Simulation summary

* Ru2O2F3 (C2/c): r2SCAN meta-GGA bulk modulus 124 GPa
* Ba₃ZnB₅O₁₀(PO₄) (BZBP) (Pmn2₁): r2SCAN shifted to the HSE06 gap onset of direct absorption at 1 per μm 7.21 eV, theoretical onset above band gap 0.42 eV, onset of direct absorption at 10 per μm 8.05 eV, direct absorption at 589 nm 0.00 per μm, efficiency of an ideal solar cell 0.5 μm thick by direct absorption 0.0 %
* Mn2Ni9Al (P4/mmm): r2SCAN meta-GGA interband ε2 (0.5 eV) 40, interband ε2 (0.75 eV) 39, interband ε2 (1 eV) 32, interband ε2 (1.25 eV) 32, interband ε2 (1.5 eV) 24, interband ε2 (2 eV) 31
* C18H32CdN6O6S2 (P-1): r2SCAN+rVV10 energy of formation -0.32 eV/atom
* MgGaAlO₄ (P4₁22): r2SCAN meta-GGA theoretical least direct gap 4.85 eV
* MgRuSb (P4/nmm): r2SCAN meta-GGA interband ε2 (3 eV) 8.5, interband ε2 (5 eV) 8.7
* NiIrSi (F-43m): r2SCAN meta-GGA theoretical band gap with spin-orbit coupling 0.00 eV
* Sr4Zn2AlSi5 (P-6m2): r2SCAN meta-GGA (remark: metallic, and in good metals electrons carry most of the heat) bulk over shear modulus 1.44, longitudinal sound speed 5.29 km/s, transverse sound speed 3.18 km/s, mean sound speed 3.51 km/s, Debye temperature 363 K, minimum lattice thermal conductivity 0.78 W/(m K)
* ZrCrAl₅ (P4/mmm): r2SCAN meta-GGA mean Bader basin volume (Zr) 16.1 Å³, mean Bader basin volume (Cr) 20.9 Å³, mean Bader basin volume (Al) 16.7 Å³
* SrRhSn (C2/m): r2SCAN meta-GGA resistivity times mean free path along worst axis 93.2 ×10⁻¹⁶ Ω m²
* InUCl₅ (C2/c): r2SCAN+U volume 35.8 Å³/atom
* CsTlAg2Cl4 (I222): r2SCAN+rVV10 band centre from the valence band top (filled shells, Ag 4d) -2.74 eV, electrons per atom (filled shells, Cl 3p) 5.6, band centre from the valence band top (filled shells, Cl 3p) -2.64 eV
* Cs₃Rb₂PuO₆ (C2/m): r2SCAN+U field gradient Vzz (Rb) 9.75 ×10²¹ V/m², field gradient's asymmetry (Rb) 0.11, quadrupole coupling size (Rb) 31.5 MHz, highest NQR line (Rb) 15.8 MHz
* KLu₂F₇ (Cmmm): r2SCAN meta-GGA mean electron mass 0.58 m_e
* NaCoCrF₆ (P-31c): HSE06 hybrid DFT theoretical band gap 5.22 eV
* Ca5As3F (I4/mcm): r2SCAN meta-GGA bulk modulus 50 GPa
* Tl₂CeP₂S₇ (P2₁/c): r2SCAN+rVV10 mean Bader charge (Tl) 0.70 e, mean Bader charge (Ce) 1.92 e, mean Bader charge (P) 1.51 e, mean Bader charge (S) -0.90 e
* BaHfSe₃ (P6₃/mmc): r2SCAN+rVV10 sunlight absorbed by an opaque piece 72 %, daylight through a 10 nm film 65 %, width of hyperbolic range 0.00 eV, mean interband ε2 from 800 to 2500 nm 5.2
* La₆PtAg₅ (Cmmm): r2SCAN meta-GGA mean Bader basin volume (La) 24.2 Å³, mean Bader basin volume (Pt) 32.3 Å³, mean Bader basin volume (Ag) 29.6 Å³
* Ti₂NbTe (P4/mmm): r2SCAN meta-GGA energy of formation -0.38 eV/atom
* RhAg₃Zn₄ (P4/mmm): r2SCAN meta-GGA states at the Fermi level per eV per atom of its element (Rh 4d) 0.40, states at the Fermi level per eV per atom of its element (Ag 4d) 0.036, states at the Fermi level per eV per atom of its element (Zn 3d) 0.007
* YMgSi₃ (Cmcm): r2SCAN meta-GGA mean Bader basin volume (Mg) 6.5 Å³, mean Bader basin volume (Y) 15.8 Å³, mean Bader basin volume (Si) 24.3 Å³
* NiSn₃F₉ (Cc): r2SCAN+U energy of formation -2.34 eV/atom
* Ba4SrPu3O12 (C2/m): r2SCAN+U volume 17.0 Å³/atom